Simulation summary

Formula, Space group, Case, Functional, WF [eV]
tetragonal Ac2NTe, No. 129, (1 0 0) surface plane, DFT-PBEsol, 2.59